Compound	Symmetry	System	Theory	Result	experimental value
GdNiSi2	Cmcm	-	r2SCAN+rVV10	crystal density 6.95 g cm⁻³; energy above the convex hull of competing phases -33 meV/atom; crystal binding energy relative to isolated atoms 5.58 eV atom⁻¹; DOS at EF 0.36 per eV per atom	-
CaNiF5	C2/m	-	r2SCAN+U	crystal density 3.50 g cm⁻³; energy above the convex hull of competing phases 26 meV/atom	-
BeIn2Te4	I-4	-	r2SCAN+rVV10	crystal density 5.62 g cm⁻³; energy above the convex hull of competing phases -9 meV/atom; crystal binding energy relative to isolated atoms 3.18 eV atom⁻¹	-
Bi2O2S	Pnnm	-	rev-vdW-DF2	crystal density 8.95 g cm⁻³; energy above the convex hull of competing phases -36 meV/atom	-
Mn2CrCl6	P42/mnm	-	r2SCAN+U	crystal density 2.99 g cm⁻³; energy above the convex hull of competing phases 30 meV/atom	-
anti-Ruddlesden-Popper Sr4P2O	-	-	r2SCAN+rVV10	crystal density 3.90 g cm⁻³; crystal binding energy relative to isolated atoms 4.34 eV atom⁻¹	-
TiVO4	Pca21	-	r2SCAN	crystal density 4.99 g cm⁻³; energy above the convex hull of competing phases 114 meV/atom; crystal binding energy relative to isolated atoms 6.32 eV atom⁻¹; DOS at EF 0.03 per eV per atom	-
V2O2(CO3)	C2/c	-	r2SCAN	crystal density 4.13 g cm⁻³; crystal binding energy relative to isolated atoms 6.09 eV atom⁻¹; DOS at EF 0.17 per eV per atom	-
rock-salt SrTe	Fm-3m	-	r2SCAN+rVV10	crystal density 4.83 g cm⁻³; energy above the convex hull of competing phases -338 meV/atom; crystal binding energy relative to isolated atoms 4.26 eV atom⁻¹	density = 4.83 g/cm³ (rock-salt), cohesive energy = 660 kJ/mol, or 3.42 eV per atom (heats of formation)
Mg3Be2Zr2N6	R-3m	-	r2SCAN	crystal density 4.54 g cm⁻³; energy above the convex hull of competing phases 54 meV/atom; crystal binding energy relative to isolated atoms 5.46 eV atom⁻¹	-
iron(III) fluoride	R-3	-	r2SCAN+U	crystal density 3.33 g cm⁻³; energy above the convex hull of competing phases 116 meV/atom	FeF3 (hexagonal): density = 3.52 g/cm³
Mn5Co3Si2	I41md	-	r2SCAN+rVV10	crystal density 7.10 g cm⁻³; crystal binding energy relative to isolated atoms 4.50 eV atom⁻¹; DOS at EF 0.50 per eV per atom	-
sodium ferrite	I-42d	-	r2SCAN+U	crystal density 3.42 g cm⁻³	NaFeO2 (phase not stated): density = 4.05 g/cm³
NiRh2Te4	Fd-3m	-	PBE	crystal density 7.90 g cm⁻³; energy above the convex hull of competing phases -6 meV/atom; crystal binding energy relative to isolated atoms 4.06 eV atom⁻¹; DOS at EF 0.33 per eV per atom	-
Gd3GaS6	Cmc21	-	PBE	crystal density 5.13 g cm⁻³; energy above the convex hull of competing phases -18 meV/atom; crystal binding energy relative to isolated atoms 4.96 eV atom⁻¹	-
YNiPdIn	F-43m	-	r2SCAN	crystal density 8.44 g cm⁻³; crystal binding energy relative to isolated atoms 4.41 eV atom⁻¹; DOS at EF 0.55 per eV per atom	-
Cs2MgI2Br2	Pnma	-	r2SCAN+rVV10	crystal density 3.88 g cm⁻³; energy above the convex hull of competing phases 44 meV/atom; crystal binding energy relative to isolated atoms 3.05 eV atom⁻¹	-
Ca3SnTe4	R-3m	-	r2SCAN	crystal density 4.76 g cm⁻³; energy above the convex hull of competing phases 25 meV/atom; crystal binding energy relative to isolated atoms 3.81 eV atom⁻¹	-
CaTi(BO3)2	R-3	-	r2SCAN	crystal density 3.27 g cm⁻³; energy above the convex hull of competing phases 7 meV/atom; crystal binding energy relative to isolated atoms 6.66 eV atom⁻¹	-
sodium thiophosphate	P-43m	-	r2SCAN+rVV10	crystal density 1.23 g cm⁻³; energy above the convex hull of competing phases 95 meV/atom; crystal binding energy relative to isolated atoms 3.37 eV atom⁻¹	Na3PS4 (cubic, I-43m): density = 2.2 g/cm³ (approximate value)
TbBi2O4I	P4/mmm	-	r2SCAN+rVV10	crystal density 8.71 g cm⁻³; energy above the convex hull of competing phases -73 meV/atom	-
Fe2P2O7	C2/c	-	r2SCAN+U	crystal density 2.49 g cm⁻³; energy above the convex hull of competing phases 74 meV/atom	-
TaSCl3	Immm	-	PBE	crystal density 3.39 g cm⁻³; energy above the convex hull of competing phases 61 meV/atom; crystal binding energy relative to isolated atoms 4.31 eV atom⁻¹	-
KMnI3	Pnma	-	r2SCAN+U	crystal density 4.29 g cm⁻³; energy above the convex hull of competing phases 9 meV/atom	-
MgTiN2	R-3m	-	r2SCAN	crystal density 4.26 g cm⁻³; energy above the convex hull of competing phases -119 meV/atom; crystal binding energy relative to isolated atoms 5.56 eV atom⁻¹	-
Hf3AlO	Pm-3m	-	PBE	crystal density 11.16 g cm⁻³; crystal binding energy relative to isolated atoms 6.15 eV atom⁻¹; DOS at EF 1.07 per eV per atom	-
Rb2HgZnF6	Fm-3m	-	r2SCAN	crystal density 5.71 g cm⁻³; energy above the convex hull of competing phases -12 meV/atom; crystal binding energy relative to isolated atoms 3.37 eV atom⁻¹	-
KAgV2O6	C2	-	r2SCAN+U	crystal density 3.63 g cm⁻³; energy above the convex hull of competing phases 33 meV/atom	-
Mn2TiGe	Fm-3m	-	r2SCAN	crystal density 6.83 g cm⁻³; crystal binding energy relative to isolated atoms 4.03 eV atom⁻¹; DOS at EF 0.56 per eV per atom	-
LiNbO3-type FeScO3	-	-	r2SCAN	crystal density 4.57 g cm⁻³; energy above the convex hull of competing phases 37 meV/atom; crystal binding energy relative to isolated atoms 6.18 eV atom⁻¹	-
Sc3Hg4C	Immm	-	r2SCAN	crystal density 9.94 g cm⁻³; energy above the convex hull of competing phases -5 meV/atom; crystal binding energy relative to isolated atoms 3.11 eV atom⁻¹; DOS at EF 0.44 per eV per atom	-
SbBO3	P21/c	treated as non-magnetic	r2SCAN	crystal density 4.07 g cm⁻³; crystal binding energy relative to isolated atoms 5.36 eV atom⁻¹	-